HSE06 gives KBiSn2Br8 (P2/m) a calculated smallest direct gap of 2.57 eV, a calculated band gap including spin-orbit coupling of 1.63 eV and a calculated smallest same-k valence-to-conduction gap with SOC of 1.91 eV.
HSE06 gives Ca5P3F (P6_3/mcm) a calculated smallest direct gap of 1.33 eV and a calculated band gap including spin-orbit coupling of 1.33 eV.
HSE06 predicts that KNaUBr6 (P-31c) has a calculated smallest direct gap of 3.18 eV.
r²SCAN+U gives RbCuInF6 (Imma) a calculated smallest direct gap of 2.98 eV.
HSE06 predicts that C6H10FNO4 (P-1) has a calculated smallest direct gap of 6.18 eV and a calculated band gap including spin-orbit coupling of 6.16 eV.
HSE06 predicts that Rb2LiBS3 (C2) has a calculated smallest direct gap of 4.13 eV and a calculated band gap including spin-orbit coupling of 4.06 eV.
HSE06 predicts that Ba2Zn2ClF7 (P2_1/m) has a calculated smallest direct gap of 6.38 eV and a calculated band gap including spin-orbit coupling of 6.35 eV.
r2SCAN predicts that Ba2CdSi2O7 (P-42_1m) has a calculated smallest direct gap of 4.31 eV.
HSE06 predicts that Sr3Mn2VO9 (P2/c) has a calculated smallest direct gap of 1.30 eV.
HSE06 predicts that chalcopyrite In0.5Ga0.5Sb has a calculated smallest direct gap of 0.57 eV, a calculated band gap including spin-orbit coupling of 0.32 eV and a calculated smallest same-k valence-to-conduction gap with SOC of 0.32 eV. In experiments on In0.5Ga0.5Sb (alloy, F-43m), the band gap is 0.34 eV.
HSE06 gives K2PbHgF8 (P2/m) a calculated smallest direct gap of 4.64 eV, a calculated band gap including spin-orbit coupling of 4.39 eV and a calculated smallest same-k valence-to-conduction gap with SOC of 4.55 eV.
HSE06 predicts that K2AgZnCl5 (Cmc2_1) has a calculated smallest direct gap of 3.99 eV and a calculated band gap including spin-orbit coupling of 3.97 eV.
HSE06 predicts that NaSr3MoO6 (C2/c) has a calculated smallest direct gap of 1.45 eV.
HSE06 predicts that VO2 (P4/ncc) has a calculated smallest direct gap of 2.47 eV.
HSE06 predicts that CsCeHgS3 (Cmcm) has a calculated smallest direct gap of 2.90 eV.
r2SCAN predicts that rubidium ozonide (P2_1) has a calculated smallest direct gap of 1.77 eV.
r²SCAN+rVV10 gives K2Sc2ZrS6 (C2/m) a calculated smallest direct gap of 2.41 eV.
HSE06 predicts that AgFe2F8 (C2/m) has a calculated smallest direct gap of 2.89 eV.
HSE06 predicts that C26H30N4O9 (C2) has a calculated smallest direct gap of 3.70 eV and a calculated band gap including spin-orbit coupling of 3.70 eV.
HSE06 predicts that Na3CoSc3O8 (R-3m) has a calculated smallest direct gap of 3.09 eV.
HSE06 predicts that Mg4P6N12Te (I-43m) has a calculated smallest direct gap of 6.09 eV, a calculated band gap including spin-orbit coupling of 5.93 eV and a calculated smallest same-k valence-to-conduction gap with SOC of 5.93 eV.
HSE06 predicts that Cu4ZrSe4 (I-42m) has a calculated smallest direct gap of 2.54 eV and a calculated band gap including spin-orbit coupling of 2.51 eV.
HSE06 predicts that C7H6ClNO5 (P2_1) has a calculated smallest direct gap of 4.96 eV and a calculated band gap including spin-orbit coupling of 4.92 eV.
HSE06 predicts that YScSe3 (Imm2) has a calculated smallest direct gap of 2.37 eV, a calculated band gap including spin-orbit coupling of 1.57 eV and a calculated smallest same-k valence-to-conduction gap with SOC of 2.28 eV.